Calculated properties

AlBN2 [Amm2] was studied in vdW-DF (remark: doubtful: the cell and its end members may not have kept one structure), where its mixing energy relative to BN and AlN in the P-6m2 structure equals 203.7 meV per atom. AlB3N4 [P-6m2] was studied in LDA (remark: doubtful: the cell and its end members may not have kept one structure), where its mixing energy relative to BN and AlN in the P-6m2 structure equals 636.1 meV per atom. Within rev-vdW-DF2, Al2BN3 [Amm2, orthorhombic] (remark: doubtful: the cell and its end members may not have kept one structure) is found to have a mixing energy relative to BN and AlN in the P-6m2 structure of 114.0 meV per atom.